PBE+D3(BJ) gives HfSSe (space group P3m1) ((0001) in-plane biaxial strain of -1%) a lattice constant a of 3.619 Å, a lattice constant c of 5.947 Å, a density of 7.126 g/cm³, a mean distance to the nearest neighbour of 2.571 Å, a shortest distance from Se to its first shell of neighbours of 2.660 Å and a longest distance from Se to its first shell of neighbours of 2.660 Å.